r²SCAN+rVV10 run on α-cristobalite SiO2(101) surface with a single-silanol density of 4.9 nm⁻², reaction O-BCl2* + H2O → O-BCl(OH)* + HCl (co-reactant's ligand exchange; following O-H* + BCl3 → O-BCl2* + HCl; the grafted B is bonded to one O of the surface), 1.63 nm² simulation cell finished: QTAIM (Bader) charge of the reacting B atom at the transition state = 2.30 e, QTAIM (Bader) charge of the reacting Cl atom at the transition state = -0.64 e